Compound; Space group; System; Theory; Remark; Result
CaNa2I4; C2/m; -; PET-MAD-S 1.6 (machine-learned potential); -; average volume per atom 37.9 Å³ per atom
MgNa2SnSe4; I-4; on the lattice of MgAg2SnSe4; MN15; -; theoretical minimum direct band gap 4.205 eV
AuAg4CuSn4; Pm; -0.5% biaxial strain in the (100) plane; DFT-PBEsol; -; average volume per atom 20.6 Å³ per atom
K2NaUCl6; Fm-3m; -; DFT-r2SCAN; doubtful: it includes the strain energy of another functional's geometry; ΔEf -2.17 eV/atom
Ba3ScPt4; P4/mmm; -; DFT-PBEsol; -; "elastic stiffness constant C33 127.8 GPa; elastic stiffness constant C44 19.05 GPa; VRH Poisson's ratio 0.343; polycrystalline longitudinal elastic wave velocity vl 3.079 km/s; polycrystalline transverse sound velocity 1.506 km/s; elastic-constant Debye temperature TD 175.1 K"
Na3CrO4; I-42m; -; LAK; doubtful: it includes the strain energy of another functional's geometry; ΔEf -2.02 eV/atom
HfNb2MoAs4; Pmm2; -; SCAN; doubtful: it includes the strain energy of another functional's geometry; ΔEf -0.68 eV/atom
La2Au2CuPt3; Cm; -1.2% biaxial strain in the (001) plane; DFT-r2SCAN; -; "elastic strain energy 2.704 meV atom⁻¹; average of the two in-plane principal stresses (tension taken as positive) -1.682 GPa"
Mg2Sn5S5Se2; R3m; -2.4% biaxial strain in the (10-10) plane; DFT-HSE06; -; N(E) within ~0.4 eV of EF 0.037 states/eV per atom
ordered Nb3In0.5Ga0.5; Pm-3; -1.2% uniaxial strain along [111]; PET-OMAD-S (machine-learned potential); -; "elastic strain energy 0.500 meV atom⁻¹; uniaxial tensile stress (negative in compression) -0.830 GPa"
Hf3PtSe8; P1; -3% biaxial strain in the (001) plane, other dimensions held; HSE06+D3; -; "theoretical minimum direct band gap 0.980 eV; elastic strain energy 12.01 meV atom⁻¹; average of the two in-plane principal stresses (tension taken as positive) -2.773 GPa"
TiRhP; Pnma; -; OFR2; -; N(E) within ~0.4 eV of EF 0.378 states/eV per atom